Calculated properties

With r²SCAN+D4, we obtain for Cd2AsPTe6 (space group Cm) (+1.5% uniaxial strain along [010]) a calculated smallest direct gap of 0.475 eV.